Calculated properties

Calculations on Co substituting for Nb in ferroelectric LN with r²SCAN (remark: this charge state isn't settled) yield a m_loc(Co), q = +5, PAW-sphere projection of 0.97 μ_B, a m_loc(Co), q = +3, PAW-sphere projection of 0.85 μ_B, a m_loc(Co), q = +1, PAW-sphere projection of 1.47 μ_B and a m_loc(Co), q = -3, PAW-sphere projection of 2.63 μ_B.